DFT results

We ran DFT (r2SCAN) on AgSi₂P₃ [Cmc2₁] and found that its density is 3.63 g/cm³, its energy above competing phases is 242 meV/atom and its cohesive energy is 3.64 eV/atom.
We ran DFT (r2SCAN) on PaLaO₄ [R3̄m] and found that its density is 8.48 g/cm³, its energy above competing phases is -139 meV/atom and its cohesive energy is 7.60 eV/atom.
We ran DFT (r2SCAN) on Sc₁₈C₂O₆N₉H [Pmmm] and found that its density is 4.27 g/cm³, its energy above competing phases is 35 meV/atom, its cohesive energy is 6.51 eV/atom and its states at Fermi level is 0.25 per eV per atom.
We ran DFT (r2SCAN) on Ga₂NiLi [Fm3̄m] and found that its density is 6.84 g/cm³, its energy above competing phases is 17 meV/atom, its cohesive energy is 3.36 eV/atom and its states at Fermi level is 0.23 per eV per atom.
We ran r2SCAN+U on calcium pyrovanadate (Ca₂V₂O₇) [Pnma] and found that its density is 3.05 g/cm³ and its energy above competing phases is 25 meV/atom.
When ZnCd₂BeAs₈ [C222] is calculated with r2SCAN+rVV10, the density is 5.65 g/cm³, the energy above competing phases is 76 meV/atom and the cohesive energy is 2.83 eV/atom.
We ran r2SCAN+rVV10 on Cs₃KNa₂Y₂O₂F₁₀ [Immm] and found that its density is 4.07 g/cm³, its energy above competing phases is 47 meV/atom and its cohesive energy is 4.74 eV/atom.
We ran DFT (r2SCAN) on molybdenum tetraboride (MoB₄) [P6₃/mmc] and found that its density is 5.62 g/cm³, its energy above competing phases is 7 meV/atom, its cohesive energy is 6.34 eV/atom and its states at Fermi level is 0.11 per eV per atom. As measured, it has a density of 6.176 g/cm³.
When Ni₈LaBa₂CsP₈ [P4/nmm] is calculated with DFT (r2SCAN), the density is 5.69 g/cm³, the energy above competing phases is 28 meV/atom, the cohesive energy is 4.50 eV/atom and the states at Fermi level is 0.59 per eV per atom.
When MgCs₂GeTe₄ [I4̄2m] is calculated with r2SCAN+rVV10, the density is 4.82 g/cm³, the energy above competing phases is 4 meV/atom and the cohesive energy is 3.06 eV/atom.
When PdCoFe₄ [P3m1] is calculated with DFT (r2SCAN), the density is 8.67 g/cm³, the energy above competing phases is 80 meV/atom, the cohesive energy is 4.63 eV/atom and the states at Fermi level is 0.86 per eV per atom.
We ran DFT (PBEsol) on NiGe₂SiO₇ [P1] and found that its density is 4.97 g/cm³ and its energy above competing phases is 112 meV/atom.